Q: What does r2SCAN+rVV10 give for Nb₂O₂F₃ (#15)?
A: The calculated density is 5.12 g cm⁻³, the decomposition energy (negative if stable) is -27 meV/atom and the crystal binding energy relative to isolated atoms is 6.18 eV/atom.

Task: estimate the DFT-r2SCAN result for ReV₂ (#164).
Answer: calculated density 11.78 g cm⁻³, decomposition energy (negative if stable) 9 meV/atom, crystal binding energy relative to isolated atoms 6.01 eV/atom and density of states at the Fermi energy 0.50 per eV per atom

Q: What does r2SCAN+rVV10 give for NaF₂ (#58)?
A: The calculated density is 2.57 g cm⁻³, the decomposition energy (negative if stable) is 41 meV/atom and the crystal binding energy relative to isolated atoms is 2.95 eV/atom.

Q: What does r2SCAN+rVV10 give for thallium indium disulfide (#15)?
A: The calculated density is 5.90 g cm⁻³, the decomposition energy (negative if stable) is 35 meV/atom and the crystal binding energy relative to isolated atoms is 3.47 eV/atom.

Task: estimate the DFT-r2SCAN result for ordered Mg₀.₇₅Zn₀.₂₅O (#8).
Answer: calculated density 4.47 g cm⁻³, decomposition energy (negative if stable) 23 meV/atom and crystal binding energy relative to isolated atoms 4.86 eV/atom

Q: What does r2SCAN+rVV10 give for ZnRh₂Sr₂ (#164)?
A: The calculated density is 5.05 g cm⁻³, the decomposition energy (negative if stable) is 72 meV/atom, the crystal binding energy relative to isolated atoms is 3.72 eV/atom and the density of states at the Fermi energy is 0.68 per eV per atom.

Task: estimate the optB86b-vdW result for Dy15Mg2I16Cl31 (P1).
Answer: calculated density 4.33 g cm⁻³ and decomposition energy (negative if stable) 59 meV/atom

Task: estimate the r2SCAN+rVV10 result for Ti₃Hf₂GaBiPbO₁₆ (#2).
Answer: calculated density 7.79 g cm⁻³, decomposition energy (negative if stable) 46 meV/atom and crystal binding energy relative to isolated atoms 6.13 eV/atom